compound & case & method & remark & lowest site solution energy per atom referenced to gaseous F$_2$ [eV] \\
\hline
additional F atom in a-Ti$_{42}$C$_{17}$N$_{41}$ & averaged over structural models, ZPE neglected & DFT (r2SCAN) & not checked against measurements; a site's energy may be too low, if the glass itself settled; a cell of the glass isn't fully settled; a most stable site has a host atom moved to another place, and a lower one may have been missed; the glass itself settled at a site, which makes this unsure; a learned potential made the glass & -4.62 \\